Computed values

Cs2BaI4 (C2/m), neutral Cs vacancy, 28-atom cell, from the pure elements by DFT-LDA (remark: doubtful: it includes the strain energy of another functional's geometry) -> formation energy 4.26 eV
Pb4Sn2S3Se3 (Pmm2), neutral Se vacancy (site 2 of 3), 24-atom cell, from the pure elements by DFT (PBEsol) -> formation energy 2.11 eV
Y2CuGeBi (P63/mmc), neutral Bi-on-Cu antisite, 30-atom cell, from the pure elements by MACE-MPA-0 (machine-learned potential) -> formation energy 1.59 eV
Sn$_2$MoNbS$_8$ (Pmm2), Nb$_{\mathrm{Sn}}$ (q = 0) center (site 2 of 2), 24-atom host supercell, chemical potentials taken from the elemental phases by MACE-MPA-0 (machine-learned potential) (remark: doubtful: it includes the strain energy of another functional's geometry) -> formation energy -3.04 eV
SnCuAg$_2$S$_4$ (I$\bar{4}$), O$_{\mathrm{i}}$ (q = 0) center, 32-atom host supercell, chemical potentials taken from the elemental phases by MACE-MPA-0 (machine-learned potential) -> formation energy -0.73 eV
CsHSe (R3m), neutral H vacancy, 36-atom cell, from the pure elements by DFT (PBEsol) -> formation energy 1.38 eV
Zn$_4$CoZr (Pmma), V$_{\mathrm{Co}}$ (q = 0) center, 24-atom host supercell, chemical potentials taken from the elemental phases by PET-OMat-S (machine-learned potential) -> formation energy 0.14 eV
Ru$_3$Sc$_3$Ge$_2$Si (P$\bar{6}$2m), Si$_{\mathrm{Ru}}$ (q = 0) center, 27-atom host supercell, chemical potentials taken from the elemental phases by DFT (PBEsol) -> formation energy 1.48 eV